amorphous InGaZnO4 (cooled at 3 K/ps), O atom (bonded to 1 In and 2 Ga; 2.82 Å from the defect) at an O vacancy holding one H (charge +1; as H on metal; the missing O was bonded to 3 In and 1 Zn; nearest metals In at 2.1 Å, In at 2.1 Å, In at 2.5 Å, Zn at 2.7 Å and Ga at 3.1 Å)
functional: r2SCAN meta-GGA
remark: such values missed their lab check; a learned potential made the glass
nuclear quadrupole coupling constant C_Q of ¹⁷O: 5.70 MHz
asymmetry parameter η of the electric field gradient tensor: 0.65

In-Ga-Zn oxide (amorphous, 10:1:1 metal atomic ratio), O atom (bonded to 3 In; 3.22 Å from the defect) at an O vacancy holding one H (charge +1; as H on metal; the missing O was bonded to 3 In and 1 Zn; nearest metals In at 2.1 Å, In at 2.2 Å, Zn at 2.4 Å, In at 2.8 Å and In at 3.4 Å)
functional: r2SCAN meta-GGA
remark: such values missed their lab check; a learned potential made the glass
nuclear quadrupole coupling constant C_Q of ¹⁷O: -3.20 MHz
asymmetry parameter η of the electric field gradient tensor: 0.27

In-Ga-Zn oxide (amorphous, 1:2:1 metal atomic ratio), O atom (bonded to 2 In, 1 Ga and 1 Zn; 3.16 Å from the defect) at interstitial H (charge -1; as H on metal; nearest metals Zn at 1.7 Å, Ga at 1.9 Å, Ga at 2.5 Å, Ga at 2.8 Å and Zn at 3.1 Å)
functional: r2SCAN meta-GGA
remark: such values missed their lab check; a learned potential made the glass; usually not the lowest form at this charge; includes a lasting rearrangement of the glass
nuclear quadrupole coupling constant C_Q of ¹⁷O: 3.14 MHz
asymmetry parameter η of the electric field gradient tensor: 0.80

amorphous indium zinc oxide with an atomic In:Zn ratio of 1:1, O atom (bonded to 3 In and 1 Zn; 3.50 Å from the defect) at an O vacancy holding one H (charge +1; as H on metal; the missing O was bonded to 1 In and 3 Zn; nearest metals Zn at 1.9 Å, Zn at 2.0 Å, Zn at 2.1 Å, Zn at 2.7 Å and In at 3.0 Å)
functional: HSE06 on r2SCAN geometries
remark: such values missed their lab check; a learned potential made the glass; includes a lasting rearrangement of the glass; the sign means little, as η is near 1
nuclear quadrupole coupling constant C_Q of ¹⁷O: -2.91 MHz

In-Ga-Zn oxide (amorphous, 3:1:2 metal atomic ratio), O atom (bonded to 1 In, 1 Ga and 2 Zn; 3.01 Å from the defect) at an O vacancy holding two H (charge 0; as two H on metals; the missing O was bonded to 2 In and 1 Ga; nearest metals Ga at 1.8 Å, In at 2.1 Å, In at 2.4 Å, Ga at 3.4 Å and Zn at 3.5 Å)
functional: LAK on r2SCAN geometries
remark: such values missed their lab check; a learned potential made the glass
nuclear quadrupole coupling constant C_Q of ¹⁷O: -2.14 MHz

In-Ga-Zn oxide (amorphous, 3:1:1 metal atomic ratio), O atom (bonded to 3 In at 2.12 to 2.15 Å), defect-free, quenched sample 3
functional: r2SCAN with semicore states
remark: such values missed their lab check; a learned potential made the glass
nuclear quadrupole coupling constant C_Q of ¹⁷O: 4.64 MHz

amorphous In-Ga oxide (In:Ga = 1:1), O atom (bonded to 2 In and 2 Ga at 1.90 to 2.37 Å), defect-free, quenched sample 4
functional: LAK on r2SCAN geometries
remark: such values missed their lab check; a learned potential made the glass
nuclear quadrupole coupling constant C_Q of ¹⁷O: 2.48 MHz

glassy Ga₂O₃, O atom (bonded to 3 Ga; 3.43 Å from the defect) at an O vacancy holding two H (charge +2; as one H on metal and a hydroxyl; the missing O was bonded to 3 Ga; nearest metals Ga at 1.8 Å, Ga at 1.9 Å, Ga at 2.2 Å, Ga at 2.8 Å and Ga at 2.9 Å)
functional: HSE06 on r2SCAN geometries
remark: such values missed their lab check; a learned potential made the glass
nuclear quadrupole coupling constant C_Q of ¹⁷O: 5.23 MHz

amorphous In-Ga-Zn oxide (In:Ga:Zn = 2:2:1), O atom (bonded to 4 In; 3.04 Å from the defect) at interstitial H (charge +1; as a hydroxyl; nearest metals Ga at 2.5 Å, Ga at 2.5 Å, In at 2.6 Å, Ga at 2.7 Å and In at 3.1 Å)
functional: LAK on r2SCAN geometries
remark: such values missed their lab check; a learned potential made the glass
nuclear quadrupole coupling constant C_Q of ¹⁷O: -1.76 MHz

amorphous In-Ga-Zn oxide (In:Ga:Zn = 2:3:1), O atom (bonded to 2 In and 1 Ga; 2.56 Å from the defect) at an O vacancy holding two H (charge +2; as one H on metal and a hydroxyl; the missing O was bonded to 1 In and 2 Ga; nearest metals Ga at 2.0 Å, In at 2.0 Å, Ga at 2.5 Å, Zn at 3.5 Å and Ga at 3.5 Å)
functional: HSE06 on r2SCAN geometries
remark: such values missed their lab check; a learned potential made the glass
nuclear quadrupole coupling constant C_Q of ¹⁷O: 4.85 MHz

amorphous indium gallium oxide with an atomic In:Ga ratio of 1:2, O atom (bonded to 3 Ga; 3.38 Å from the defect) at interstitial H (charge +1; as a hydroxyl; nearest metals Ga at 2.3 Å, In at 2.5 Å, Ga at 2.7 Å, Ga at 2.8 Å and In at 3.1 Å)
functional: LAK on r2SCAN geometries
remark: such values missed their lab check; a learned potential made the glass; the sign means little, as η is near 1
nuclear quadrupole coupling constant C_Q of ¹⁷O: 4.32 MHz

amorphous Ga-Zn oxide (Ga:Zn = 5:1), O atom (bonded to 2 Ga and 1 Zn; 3.76 Å from the defect) at an O vacancy (charge +2; the missing O was bonded to 2 Ga and 2 Zn; nearest metals Ga at 2.2 Å, Ga at 2.4 Å, Zn at 2.5 Å, Zn at 2.7 Å and Ga at 3.0 Å)
functional: LAK on r2SCAN geometries
remark: such values missed their lab check; a learned potential made the glass; includes a lasting rearrangement of the glass
nuclear quadrupole coupling constant C_Q of ¹⁷O: 5.08 MHz

In-Ga-Zn oxide (amorphous, 5:1:3 metal atomic ratio), O atom (bonded to 3 In; 2.62 Å from the defect) at an O vacancy holding one H (charge +1; as H on metal; the missing O was bonded to 3 In and 1 Zn; nearest metals Zn at 1.6 Å, In at 2.1 Å, In at 2.6 Å, Zn at 3.0 Å and In at 3.0 Å)
functional: r2SCAN meta-GGA
remark: such values missed their lab check; a learned potential made the glass
nuclear quadrupole coupling constant C_Q of ¹⁷O: 4.34 MHz
asymmetry parameter η of the electric field gradient tensor: 0.80

amorphous In-Zn oxide (In:Zn = 1:3), O atom (bonded to 2 In and 1 Zn; to 2 In and 2 Zn without the defect; 2.23 Å from the defect) at an O vacancy (charge +2; the missing O was bonded to 2 In and 2 Zn; nearest metals Zn at 1.8 Å, Zn at 2.4 Å, In at 2.6 Å, Zn at 2.6 Å and In at 2.7 Å)
functional: HSE06 on r2SCAN geometries
remark: such values missed their lab check; a learned potential made the glass
nuclear quadrupole coupling constant C_Q of ¹⁷O: 4.53 MHz

In-Ga-Zn oxide (amorphous, 2:1:3 metal atomic ratio), O atom (bonded to 1 In, 1 Ga and 2 Zn at 1.84 to 2.19 Å) (the higher in coupling of 2 such), defect-free, quenched sample 2
functional: HSE06 on r2SCAN geometries
remark: such values missed their lab check; a learned potential made the glass
nuclear quadrupole coupling constant C_Q of ¹⁷O: 2.24 MHz

In-Ga-Zn oxide (amorphous, 2:1:2 metal atomic ratio), O atom (bonded to 2 In and 1 Zn; 3.19 Å from the defect) at interstitial H (charge +1; as a hydroxyl; nearest metals Zn at 2.5 Å, Zn at 2.6 Å, In at 2.8 Å, Zn at 2.9 Å and Zn at 3.0 Å)
functional: r2SCAN meta-GGA
remark: such values missed their lab check; a learned potential made the glass
nuclear quadrupole coupling constant C_Q of ¹⁷O: 5.93 MHz
asymmetry parameter η of the electric field gradient tensor: 0.49